Simulation summary

- ordered Mg0.75Cd0.125Zn0.125S (P4/mmm, tetragonal), Cd_Mg× (site 1 of 3), 32-atom supercell, elemental reference states: PBEsol formation energy 1.99 eV
- CoRu2Mo (11-20) (P-6m2, hexagonal), film thickness 6.7 Å: r2SCAN+rVV10 electronic density of states near the Fermi level (within about 0.2 eV) 0.824 states/eV per atom, spin polarization around the Fermi energy -12.62 %, largest local spin magnetic moment μ_spin 2.140 μB
- NiTi3S6 (11-20) (R-3, rhombohedral), film thickness 11.5 Å: r2SCAN surface energy 0.63 J/m^2
- Fe6Ga2Al (C2/m), (100) surface, 7.9 Å film: r2SCAN (remark: doubtful: the cells may differ in a second way, such as a distortion that only some of them made, so their differences needn't come from the stated change) electronic density of states near the Fermi level (within about 0.2 eV) 0.433 states/eV per atom, spin polarization around the Fermi energy -30.34 %
- Ti3WC4 (I4/mmm, tetragonal): r2SCAN+SOC electronic density of states near the Fermi level (within about 0.4 eV) 0.283 states/eV per atom
- InMnCsCl6 (11-20) (P312, trigonal), film thickness 6.5 Å: PET-OMat-S (machine-learned potential) surface energy 0.09 J/m^2
- ScSbSeTe2 (C2/m, monoclinic): HSE06+D3(BJ) electronic density of states near the Fermi level (within about 0.4 eV) 0.119 states/eV per atom
- Bi3TlCs4 (Pmm2, orthorhombic), F_i×, 32-atom supercell, elemental reference states: r2SCAN+SOC formation energy -4.62 eV